Simulation summary

Q: What does transition-state theory on optB88-vdW//r²SCAN+rVV10 give for the reaction HfCp(NMe2)3 → Hf(NMe2)3* + C5H5* (with further changes of bonds; HfCp(NMe2)3 = (cyclopentadienyl)tris(dimethylamido)hafnium) on bare NiSi(010), in the setting Pnma, whose b is the shortest axis (1.13 nm² cell, gas at 10 Pa) (remark: r2SCAN+rVV10 missed its lab check on sticking probabilities; a lower path may exist; crowded by its periodic images; other bonds change too; the product can fall back, so it assumes a further step that takes 1 s; the slab has a lower form; with estimated vibrations)?
A: The log10 of the net rate per site in s⁻¹, ignoring competing reactions (150 °C) is -5.7, the log10 of the net rate per site in s⁻¹, ignoring competing reactions (250 °C) is -3.6, the log10 of the net rate per site in s⁻¹, ignoring competing reactions (350 °C) is -5.2 and the log10 of the net rate per site in s⁻¹, ignoring competing reactions (450 °C) is -7.3.

Task: estimate the transition-state theory on rev-vdW-DF2//r²SCAN+rVV10 result for the reaction Ru(EtCp)2 → C14H17Ru* + H* (by C-H scission; Ru(EtCp)2 = bis(ethylcyclopentadienyl)ruthenium) on clean copper (110) surface (A = 1.08 nm², P = 10 Pa) (remark: this method missed its lab check on sticking probabilities).
Answer: log10 of the reverse rate constant in s⁻¹ (250 °C) 4.3 and log10 of the reaction probability per collision (250 °C) -4.2

Task: estimate the transition-state theory on rev-vdW-DF2//r²SCAN+rVV10 result for the reaction C4H11Si* → C4H9* + H2Si* at a full inhibitor layer of butylsilane (bound by SiH3(nBu) → SiC4H11* + ½ H2; 4.7 per nm²) on clean tungsten (110) surface (supercell area of 1.48 nm²) (remark: r2SCAN+rVV10 missed its lab check on layers' densities and losses; a higher saddle may lie on the way; the products may lie far above their lowest places; with estimated vibrations).
Answer: log10 of the reverse rate constant in s⁻¹ (250 °C) 9.2

Q: What does transition-state theory on HSE06-D3(BJ)//r²SCAN+rVV10 give for H2 adsorbed on wurtzite CoO(0001) with 5.7 bridging OH per nm² (a model of cobalt's native oxide), carrying the product of MoOF4 → MoOF3* + F* (A = 1.40 nm², P = 10 Pa) (remark: not checked against measurements; the precursor's own reaction is doubtful)?
A: The log10 of the equilibrium fractional coverage by the intact molecule, ignoring reactions (250 °C) is -7.5.

Task: estimate the r²SCAN+rVV10 result for the reaction O-H* + Ru(dmbd)(CO)3 → O-Ru(CO)3(dmbd·H)* (Ru(dmbd)(CO)3 = tricarbonyl(2,3-dimethylbutadiene)ruthenium) on (2×1)-reconstructed Si(100) with each dimer capped by one OH and one H (OH groups all on the same side of the row) (supercell area of 1.18 nm²) (remark: not checked against measurements).
Answer: reaction energy (from the separated reactants to the adsorbed products) -0.48 eV

Task: estimate the r²SCAN+rVV10 result for the reaction Mo(CO)6 → Mo(CO)5* + CO* at a full inhibitor layer of 1,2,4-triazole (bound by triazole → C2H2N3* + ½ H2; 5.6 per nm²) on bare TiN(100) (1.78 nm² cell) (remark: not checked against measurements; from a constrained structure, not a true saddle; its electronic state is in doubt).
Answer: transition-state energy (relative to the separated reactants) 3.77 eV, activation barrier (from the adsorbed state) 4.44 eV and shift of the transition-state energy by the inhibitor (inhibited less uninhibited surface, each at its best site) 4.85 eV

Task: estimate the transition-state theory on optB88-vdW//r²SCAN+rVV10 result for the reaction [C2H6N]* + Ru(EtCp)2 → EtCp* + [C2H6N]Ru(EtCp) (Ru(EtCp)2 = bis(ethylcyclopentadienyl)ruthenium) at a full inhibitor layer of (dimethylamino)trimethylsilane (bound by SiMe3(NMe2) → SiC3H9* + C2H6N*; 0.7 per nm²) on a-SiO₂ in the dried state (surface concentration of free OH: 1.4/nm²) with Si sites that are strained and exposed (A = 1.45 nm², P = 10 Pa) (remark: not checked against measurements; a higher saddle may lie on the way; from a constrained structure, not a true saddle; one patch of a glass that a learned potential made; the slab has a lower form; with estimated vibrations).
Answer: log10 of the rate constant of the reaction from the adsorbed state in s⁻¹ (250 °C) -30.8

Q: What does transition-state theory on ωB97M-V//r²SCAN+rVV10 give for tetraisopropoxohafnium adsorbed on a full inhibitor layer of (dimethylamino)trimethylsilane (bound by SiMe3(NMe2) + H* → SiC3H9* + C2H7N; 2.5 per nm²), less one molecule per cell, on amorphous HfO₂ with 6.7 OH/nm² (supercell area of 1.19 nm²) (remark: not checked against measurements; one patch of a glass that a learned potential made; with estimated vibrations)?
A: The Arrhenius activation energy of molecular desorption (250 °C) is 1.27 eV, the log10 of the rate constant of molecular desorption in s⁻¹ (150 °C) is 4.7, the log10 of the rate constant of molecular desorption in s⁻¹ (250 °C) is 7.7 and the log10 of the rate constant of molecular desorption in s⁻¹ (350 °C) is 9.6.

Q: What does transition-state theory on rev-vdW-DF2//r²SCAN+rVV10 give for the reaction [C9H15N2]* + HfCl4 → Cl* + [C9H15N2]HfCl3* at a full inhibitor layer of 1,3-diisopropylimidazol-2-ylidene (bound by IiPr → C9H15N2* + ½ H2; 1.9 per nm²) on bare Ru(0001) (1.57 nm² cell, gas at 10 Pa) (remark: not checked against measurements; with estimated vibrations)?
A: The log10 of the net rate per site in s⁻¹, ignoring competing reactions (150 °C) is -21.3, the log10 of the net rate per site in s⁻¹, ignoring competing reactions (250 °C) is -17.4 and the log10 of the net rate per site in s⁻¹, ignoring competing reactions (350 °C) is -14.9.

Q: What does transition-state theory on r²SCAN+rVV10 give for H2O adsorbed on a full inhibitor layer of ethanol (bound by EtOH → C2H5O* + ½ H2; 4.2 per nm²) on bare Pt(111) (1.67 nm² cell) (remark: this method missed its lab check on layers' densities and losses)?
A: The Arrhenius activation energy of molecular desorption (250 °C) is 0.65 eV, the log10 of the prefactor of molecular desorption in s⁻¹ (250 °C) is 16.2, the log10 of the rate constant of molecular desorption in s⁻¹ (150 °C) is 8.4, the log10 of the rate constant of molecular desorption in s⁻¹ (250 °C) is 9.9, the log10 of the rate constant of molecular desorption in s⁻¹ (350 °C) is 10.9 and the log10 of the rate constant of molecular desorption in s⁻¹ (450 °C) is 11.6.

Task: estimate the transition-state theory on rev-vdW-DF2//r²SCAN+rVV10 result for the reaction O-H* + MoO2Cl2 → O-MoO2Cl* + HCl at a full inhibitor layer of (dimethylamino)trimethylsilane (bound by SiMe3(NMe2) + H* → SiC3H9* + C2H7N; 3.0 per nm²) on hydroxylated monoclinic ZrO2(-111), with 4.5 bridging OH per nm² (1.33 nm² cell, gas at 10 Pa) (remark: not checked against measurements; from a constrained structure, not a true saddle; the top may be a constrained point on the way into the layer; with estimated vibrations).
Answer: log10 of the net rate per site in s⁻¹, ignoring competing reactions (250 °C) -12.8, log10 of the net rate per site in s⁻¹, ignoring competing reactions (400 °C) -10.3 and log10 of the net rate per site in s⁻¹, ignoring competing reactions (550 °C) -8.7

Q: What does transition-state theory on optB88-vdW//r²SCAN+rVV10 give for the reaction Cl* + Hf(NEtMe)4 → NEtMe* + HfCl(NEtMe)3 (Hf(NEtMe)4 = tetrakis(ethylmethylamido)hafnium) on β-Si₃N₄(0001) covered with Cl (6.0 nm⁻²) and NH (6.0 nm⁻²) (A = 1.50 nm², P = 10 Pa) (remark: r2SCAN+rVV10 missed its lab check on sticking probabilities)?
A: The Arrhenius activation energy of the reaction from the adsorbed state (250 °C) is 2.44 eV, the log10 of the rate constant of the reaction from the adsorbed state in s⁻¹ (250 °C) is -15.2, the log10 of the reverse rate constant in s⁻¹ (250 °C) is -20.8 and the log10 of the reaction probability per collision (250 °C) is -26.2.

Q: What does r²SCAN+rVV10 give for the reaction MoH2(C5H5)* + H2 → MoH3* + CpH on amorphous Al2O3 with 7.2 OH per nm², carrying the product of O-H* + MoCp2H2 → O-MoH2(C5H5)* + CpH (supercell area of 1.11 nm²) (remark: one patch of a glass that a learned potential made; the slab has a lower form)?
A: The length of the new Mo-H bond in the product is 1.71 Å.

Q: What does rev-vdW-DF2//r²SCAN+rVV10 give for the reaction O-H* + Ru(PhEt)(Et-chd) → O-Ru(Et-chd)(PhEt·H)* (Ru(PhEt)(Et-chd) = (1-ethyl-1,4-cyclohexadiene)(ethylbenzene)ruthenium) on amorphous MoO₃ with 4.1 × 10¹⁴ OH/cm² (model of Mo native oxide) (supercell area of 1.46 nm²) (remark: r2SCAN+rVV10 missed its lab check on barriers; a higher saddle may lie on the way; a lower path may exist; one patch of a glass that a learned potential made)?
A: The activation barrier (from the adsorbed state) is 1.60 eV and the transition-state energy (relative to the separated reactants) is -0.25 eV.

Task: estimate the transition-state theory on r²SCAN+rVV10 result for bis(cyclopentadienyl)ruthenium adsorbed on disordered RuO2 layer on Ru(0001), with 3.8 OH per nm² (a model of ruthenium's native oxide) (1.57 nm² cell, gas at 10 Pa) (remark: not checked against measurements; one patch of a glass that a learned potential made).
Answer: log10 of the equilibrium fractional coverage by the intact molecule, ignoring reactions (250 °C) -2.9

Task: estimate the transition-state theory on optB88-vdW//r²SCAN+rVV10 result for the reaction Ru(tmm)(CO)3 → RuC7H6O3* (in which the surface's O-H bond parts; Ru(tmm)(CO)3 = tricarbonyl(trimethylenemethane)ruthenium) on La₂O₃(0001) (hexagonal, hydroxylated, 10.0 OH/nm²) (A = 1.20 nm², P = 10 Pa) (remark: r2SCAN+rVV10 missed its lab check on sticking probabilities; includes a rearrangement of the surface; the product can fall back, so it assumes a further step that takes 1 s; the slab has a lower form; the surface has many forms, and lower ones may exist).
Answer: log10 of the net rate per site in s⁻¹, ignoring competing reactions (150 °C) -1.7, log10 of the net rate per site in s⁻¹, ignoring competing reactions (250 °C) -4.3, log10 of the net rate per site in s⁻¹, ignoring competing reactions (350 °C) -6.0 and log10 of the net rate per site in s⁻¹, ignoring competing reactions (450 °C) -7.3